Calculated properties

compound  symmetry  case  theory  remark  result
amorphous In-Zn oxide (In:Zn = 2:1)  -  O atom (bonded to 3 In and 1 Zn; 3.20 Å from the defect) at interstitial H (charge -1; as a hydroxyl; nearest metals Zn at 2.2 Å, In at 2.6 Å, Zn at 2.9 Å, In at 3.1 Å and In at 3.1 Å)  HSE06 on r2SCAN geometries  such values missed their lab check; a learned potential made the glass; the structure isn't a minimum in HSE06; it may ionize in a larger cell; metals trap two of the electrons, and in HSE06 such forms are almost never as stable as charge +1; includes a lasting rearrangement of the glass  ¹⁷O NMR quadrupolar coupling parameter C_Q -2.93 MHz
RuAl  Pm-3m  vacancy-mediated migration of nickel, substituting for Al, as a complex with a vacant Al site  DFT-r2SCAN  -  QB(Ni, TS) from Bader charge analysis -1.03 e; m_Ni at the TS 0.03 μ_B; saddle-point relaxation volume -1.9 Å³; d_min(Ni-Ru) at the TS 2.25 angstrom; d_min(Ni-Al) at the TS 2.32 angstrom
surface reaction MoHO2Cl(ads) + H(ads) → MoO2Cl(ads) + H2(ads) on Mo(110)  -  -  RPBE//rev-vdW-DF2  -  ΔE‡ from the separately adsorbed reactants 1.49 eV
gas-phase reaction Si(iBu)F3 → SiHF3 + Me2C=CH2  -  -  transition-state theory on ωB97M-V//PBE0-D3(BJ)  not checked against measurements  log10(k∞/s⁻¹) at 200 °C -20.6; log10(k∞/s⁻¹) at 300 °C -14.8; log10(k∞/s⁻¹) at 400 °C -10.6
LaZn2Al2  I4/mmm  structure optimized with r2SCAN  DFT-PBEsol  -  ballistic-limit conductance per cross-sectional area, current crossing the (001) plane 0.341 ×10¹⁵ S/m²; ballistic-limit conductance per cross-sectional area, current crossing the (100) plane 0.472 ×10¹⁵ S/m²; ballistic-limit conductance per cross-sectional area, current crossing the (110) plane 0.443 ×10¹⁵ S/m²; ballistic-limit conductance per cross-sectional area, current crossing the (101) plane 0.463 ×10¹⁵ S/m²; ballistic-limit conductance per cross-sectional area, current crossing the (111) plane 0.439 ×10¹⁵ S/m²
polar orthorhombic (Pca21) HfO2 with Al on 12.5% of the cation sites and compensating vacancies on 3.12% of the O sites, with the dopants filling adjacent cation planes in turn, normal to the polar phase's b axis  -  stress-free, Hf28Al4O62 cell  DFT-PBEsol  not checked against measurements  Hill-averaged bulk modulus 193 GPa; Hill average of the shear modulus, μH 97 GPa
Si(100)-(2×1):Cl with one Cl per dimer atom  -  etch step (*Si)2(*SiCl)Si• + CF3I(g) → (*Si)2(*SiCl)SiI + CF3(g) (the dangling bond taking I from CF3I), 1.18 nm² supercell  r2SCAN+rVV10  its k-points omit Γ, so the gap may be too wide  position of the slab's highest filled level prior to reaction, with the vacuum level set to zero -6.04 eV; E_LUMO (slab, before reaction, vs. vacuum) -4.92 eV; highest occupied eigenvalue of the reacted slab, referenced to the vacuum level, with no gas-phase products present -6.11 eV; position of the slab's lowest empty electronic level after the step and loss of any gaseous product (vacuum level set to zero) -4.61 eV
dissociative electron attachment to gas-phase TiF2Cl yielding TiFCl⁻ + F  -  -  CCSD(T)//ωB97X-D3(BJ)  not checked against measurements; a ground state's spin is unsure  thermodynamic threshold energy at 0 K 5.15 eV
monoclinic HfO2  P21/c  N_{O}–Ca_{Hf}, charge +2, at a 3-fold site of O, C1 symmetry, local vibrational mode: the 2nd highest of 2, an asymmetric O-N-O stretch  DFT-r2SCAN  -  fraction of the mode's kinetic energy localized on the defect's N atom 0.53; modal KE fraction (O neighbour, 1.38 Å from defect N) 0.27; modal KE fraction (O neighbour, 1.35 Å from defect N) 0.11
Zr(NMe2)4 adsorbed on hydroxylated monoclinic ZrO2(-111), with 4.5 bridging OH per nm²  -  molecularly adsorbed at 0.75 per nm²  r2SCAN+rVV10  not checked against measurements; a bond of the surface opens  ΔE_ads (negative means binding) -3.07 eV
amorphous InGaZnO4 network  -  reaction Ga-O + H2 → Ga-H + H-O of one molecule with one Ga-O bond, at one 2.13 Å bond picked for a low transition state, with the attacked Ga bonded to 5 O, and the leaving O to 2 Zn, 1 In and 1 Ga at angles of 93°, 121° and 129° to the bond  transition-state theory on r2SCAN+rVV10  not checked against measurements; a learned potential made the glass; reducing the cations instead may be far more favourable; no tunnelling or back reaction  base-10 logarithm of the ZPE-inclusive rate prefactor in s⁻¹ at 25 °C 13.4; base-10 logarithm of the ZPE-inclusive rate prefactor in s⁻¹ at 400 °C 12.9; base-10 logarithm of the ZPE-inclusive rate prefactor in s⁻¹ at 900 °C 12.7
wurtzite GaN  -  H_{i}–V_{Ga}, charge -1, spin 1/2, about C1 symmetry, nucleus: Ga with 4 N at 1.92 to 1.95 Å, 1.94 Å from the atom with the most spin  DFT-HSE06  the isotropic part lacks core polarization  A_iso(⁶⁹Ga) -95.7 MHz; anisotropic part (A∥ − a_iso)/2 of the ⁶⁹Ga hyperfine interaction 3.39 MHz